First-principles data

When Cd knocked out of GaP at −1% strain is calculated with PBEsol Born-Oppenheimer dynamics, the threshold energy for atomic displacement is 7.05 eV.